Simulation summary

At the DFT (LDA) level, the (10-11) surface of CaZn2Bi2 (space group P-3m1) (10.4 Å film) (remark: doubtful: it includes the strain energy of another functional's geometry) shows an E<sub>surf</sub> of 0.36 J m⁻².
At the DFT-HSE06 level, F substituting for O in a sheet of H2P2ZrO6 (1 in 18) (remark: doubtful) shows an ionisation energy of 2.31 eV.
At the SevenNet-l3i5 (machine-learned potential) level, Al<sub>3</sub>InP<sub>2</sub>Sb<sub>2</sub> (space group P3m1) shows an elastic stiffness c44 of 23.39 GPa, a Voigt-Reuss-Hill Poisson ratio ν<sub>VRH</sub> of 0.302, a Vickers hardness (empirical model) of 3.985 GPa, a longitudinal sound velocity v<sub>l</sub> (polycrystalline) of 4.886 km s⁻¹, a transverse sound velocity v<sub>t</sub> of the polycrystalline aggregate of 2.601 km s⁻¹ and a Debye temperature from elastic constants of 289.6 K.
According to DFT-PBEsol, A15 SiW<sub>3</sub> (space group Pm-3n) has an E<sub>form</sub> of -0.11 eV/atom.
At the DFT-HSE06 level, the (110) surface of Ag2PdO2 (space group C2/m) (8.5 Å film) shows a mean nearest-neighbor separation of 2.062 angstrom, a geometric slab thickness excluding atomic radii of 7.618 angstrom and a closest atom–atom distance of 1.897 angstrom.
According to r2SCAN+rVV10, At<sub>5</sub>K<sub>4</sub>Na(11-20) surface (space group R-3m) (t<sub>film</sub> = 10.0 Å) has an E<sub>surf</sub> of 0.25 J m⁻².
At the HISS+SOC level, cotunnite HfO<sub>2</sub>(010) surface (space group Pnma) (t<sub>film</sub> = 9.9 Å) (remark: doubtful: it includes the strain energy of another functional's geometry) shows an E<sub>surf</sub> of 1.48 J m⁻².
According to DFT-PBEsol, Ni<sub>4</sub>Sn<sub>6</sub>Y(001) surface (space group I-42m) (t<sub>film</sub> = 4.6 Å) has a density of states N(E) averaged over approximately E<sub>F</sub> ± 0.2 eV of 0.877 states/eV per atom.